Compound & Space group & Functional & Result \\
\hline
orthorhombic K$_2$ZnSn intermetallic & Cmcm, orthorhombic & r2SCAN & electron effective mass for density of states calculations 1.2 m0; effective density of states at the conduction band edge at 300 K 3.1e+19 cm⁻³; spacing of the two lowest CBs 0.62 eV; effective mass of a hole (m*$_h$) 0.91 m0; density of states effective mass of holes 0.98 m0; effective density of states for holes at T = 300 K 2.4e+19 cm⁻³ \\
tetragonal iron nickel boride Fe$_2$NiB & I$\bar{4}$, tetragonal & r2SCAN & V/N 9.7 Å³ per atom \\